First-principles data

Q: What does HSE06 ΔSCF give for a Ge atom (bonded to 3 Ge at 2.50 to 2.54 Å; 0.0 Å from the defect's centre; 0.2 Å into the Ge from the interface) at a Ge dangling bond (backed by three Ge) (charge -1; 0.2 Å into the Ge from the interface) in a stack of HfO2/Ge(001) (remark: atoms' shifts narrowly missed their lab check; one small model of the interface; includes a wider rearrangement of the stack)?
A: The Ge 2p binding energy shift with respect to the same atom without the defect is -0.84 eV.

Task: estimate the PBEsol ΔSCF on r²SCAN geometries result for Sr incorporated on the Zr sublattice neighboring Ge incorporated on the Zr sublattice in monoclinic zirconium(IV) oxide in No. 14 (charge -2, atom: Ge with 6 O at 1.81 to 2.07 Å, part of the defect) (remark: such values missed their lab check).
Answer: Ge 2p XPS chemical shift vs. Ge on the Zr site (q = 0) -0.43 eV

Task: estimate the PBEsol ΔSCF on r²SCAN geometries result for Ge incorporated on the La sublattice neighboring Ge incorporated on the La sublattice in A-type lanthanum sesquioxide (charge -2, on the O site with 4 La at 2.37 to 2.45 Å, atom: Ge with 3 O at 1.93 to 1.95 Å, part of the defect) (remark: such values missed their lab check).
Answer: Ge 2p XPS chemical shift vs. Ge on the La site (q = +1) -1.26 eV

Q: What does r²SCAN ΔSCF on HSE06 geometries give for a Ge atom (bonded to 2 O at 1.76 to 1.98 Å and 2 Ge at 2.42 to 2.45 Å; 2.4 Å from the defect's centre; 1.0 Å into the Ge from the interface) at interstitial H (charge +1; 1.0 Å into the amorphous GeO2 from the interface) in a stack of GeO2/Ge(001) (remark: atoms' shifts narrowly missed their lab check; one small model of the interface)?
A: The Ge 2p binding energy shift with respect to the same atom without the defect is 0.65 eV.

Q: What does HSE06 ΔSCF give for a Ge atom (bonded to 1 H at 1.67 Å, 1 Si at 2.37 Å and 2 Ge at 2.41 Å; bonded to the added H; 0.9 Å into the Si0.5Ge0.5 from the interface) at interstitial H (charge +1; at the interface) in a stack of heteroepitaxial Si0.5Ge0.5 on Si(001) constrained to the substrate's in-plane lattice constant (remark: atoms' shifts narrowly missed their lab check; one small model of the interface)?
A: The Ge 2p binding energy shift referenced to the average in the interior of defect-free Si0.5Ge0.5 is 1.01 eV.